Ca on Hf's site next to N on O's site in monoclinic HfO2 in P21/c (charge +2, spin 1/2, on the O site with 3 Hf at a mean 2.08 Å, about C1 symmetry, nucleus: O with 1 N at 1.35 Å, 2 Hf at 2.17 to 2.55 Å and 1 Ca at 2.26 Å, 1.35 Å from the atom with the most spin) was studied in PBEsol on HSE06 geometries, where its isotropic ¹⁷O HFCC equals -6.41 MHz, its A_dip(¹⁷O) (A∥ = A_iso + 2A_dip) equals -28.3 MHz, its quadrupolar coupling constant χ of oxygen-17 equals -11.2 MHz and its spin density integrated over the atom's Voronoi cell equals 0.164 electrons.
The S_O–Zr_Si center in quartz (O₂Si) in P3₂21 (charge +1, spin 1/2, about C1 symmetry, nucleus: O with 2 Si at 1.60 to 1.62 Å, 3.05 Å from the atom with the most spin, the higher in isotropic coupling's size of 2 such) was studied in DD-PBE0 on HSE06 geometries, where its isotropic ¹⁷O HFCC equals -3.06 MHz, its A_dip(¹⁷O) (A∥ = A_iso + 2A_dip) equals -3.57 MHz, its quadrupolar coupling constant χ of oxygen-17 equals -5.45 MHz and its spin density integrated over the atom's Voronoi cell equals 0.020 electrons.
A Cr_Hf center in ordered Hf₀.₅Zr₀.₅O₂ in Pc (polar orthorhombic phase, Hf and Zr in alternate (001) planes, charge -1, spin 3/2, about C1 symmetry, nucleus: O with 1 Cr at 2.10 Å, 2 Zr at 2.13 to 2.30 Å and 1 Hf at 2.24 Å, 2.1 Å from the atom with the most spin) was studied in PBEsol on HSE06 geometries, where its isotropic ¹⁷O HFCC equals 2.33 MHz, its A_dip(¹⁷O) (A∥ = A_iso + 2A_dip) equals 1.08 MHz and its spin density integrated over the atom's Voronoi cell equals 0.011 electrons.
Within HSE06, the Ga_Al–V_O center in θ-Al₂O₃ (charge -1, spin 1/2, on the Al site with 4 O at a mean 1.77 Å and the O site with 3 Al at a mean 1.79 Å, about C1 symmetry, nucleus: O with 2 Al at 1.80 to 1.84 Å and 1 Ga at 1.91 Å, 4.36 Å from the atom with the most spin) is found to have an isotropic ¹⁷O HFCC of -62.9 MHz, an A_dip(¹⁷O) (A∥ = A_iso + 2A_dip) of -6.24 MHz, a quadrupolar coupling constant χ of oxygen-17 of 2.64 MHz, an electric field gradient asymmetry parameter of 0.36, a spin density integrated over the atom's Voronoi cell of 0.042 electrons and a spin-up minus spin-down s occupation in the atom's PAW sphere of 0.007 electrons.
Within r2SCAN on HSE06 geometries, the F_O–Fᵢ center in monoclinic O₂Zr (charge +1, spin 1/2, on the O site with 3 Zr at a mean 2.09 Å, about C1 symmetry, nucleus: O with 1 F at 2.09 Å and 3 Zr at 2.16 to 2.29 Å, with the most spin) (remark: in a test radical the isotropic part was over 25% off the all-electron value) is found to have an isotropic ¹⁷O HFCC of -93.8 MHz and an A_dip(¹⁷O) (A∥ = A_iso + 2A_dip) of -115 MHz.
Within PBEsol on HSE06 geometries, the Fe_Ga–In_Ga center in monoclinic Ga₂O₃ (charge 0, spin 5/2, on the Ga site with 6 O at a mean 2.00 Å and the Ga site with 6 O at a mean 2.00 Å, about C1 symmetry, nucleus: O with 3 Ga at 1.86 to 2.09 Å and 1 Fe at 2.07 Å, 2.07 Å from the atom with the most spin) is found to have an isotropic ¹⁷O HFCC of -9.93 MHz, an A_dip(¹⁷O) (A∥ = A_iso + 2A_dip) of -3.06 MHz, a quadrupolar coupling constant χ of oxygen-17 of -2.67 MHz and a spin density integrated over the atom's Voronoi cell of 0.102 electrons.